First-principles data

## lithium palladium arsenide Li6Pd5As (C2/m), (001) surface
r2SCAN results
surface energy: 0.97 J/m²

## monoclinic TiO (C2/m)
r2SCAN+U results
bulk modulus: 179 GPa

## Ba2SnSbO6 (I4/mmm), (001) surface
r2SCAN+rVV10 results
remark: may be polar
surface energy: 0.93 J/m²

## Sb4SeS6 (P2), (001) surface
r2SCAN+rVV10 results
surface energy: 0.12 J/m²

## ReIrBe2 intermetallic (Fm-3m)
r2SCAN results
energy of formation: -0.11 eV per atom

## mercury tantalum oxide HgTaO3 (I4122)
r2SCAN results
bulk modulus: 129 GPa

## LiPd2Be15 intermetallic (P3m1)
r2SCAN results
density: 3.66 g/cm³
energy above competing phases: 26 meV/atom
cohesive energy: 3.89 eV/atom
states at Fermi level: 0.12 per eV per atom

## beryllium cobalt sulfide BeCo2S4 (Fd-3m)
r2SCAN results
energy of formation: -0.68 eV per atom

## cesium tin chloride CsSn2Cl6 (Fm-3m)
r2SCAN+rVV10, from the Fermi surface results
mean plasma frequency: 2.83 eV

## Ge2SbO6 (P42/mnm)
r2SCAN+rVV10 results
volume: 10.6 Å³ per atom

## Be2SnSiP4 (I-4)
r2SCAN results
shear modulus: 63 GPa
Young's modulus: 154 GPa

## NaGdMnTiO6 (Pc)
r2SCAN results
largest atomic moment: 6.86 μB
magnetisation: 0.00 T
lead of parallel spins over the best other order: -10 meV per magnetic atom

## cesium rubidium calcium hydride CsRbCa2H6 (Fm-3m), temperature: 600, bands: hse06, doping: 21
Boltzmann transport with scattering in proportion to the density of states (r2SCAN's bands fitted to HSE06's, with spin-orbit coupling) results
Seebeck coefficient with 10²¹ electrons per cm³ at 600 K, with scattering in proportion to the density of states: -32 μV/K
Seebeck coefficient with 10²¹ holes per cm³ at 600 K, with scattering in proportion to the density of states: 112 μV/K

## calcium dysprosium tin sulfide CaDy14SnS24 (R3)
r2SCAN results
density: 5.29 g/cm³

## Sr2InSbO6 (P21/c)
ensemble Monte Carlo (on r2SCAN's valleys corrected by HSE06) results
mean velocity of electrons over their first 50 nm at 300 kV/cm: 1.53 10⁷ cm/s
drift velocity of electrons at 300 kV/cm: 1.59 10⁷ cm/s

## Y2GeO5 (Pnma), (210) surface
r2SCAN results
ionization potential: 6.61 eV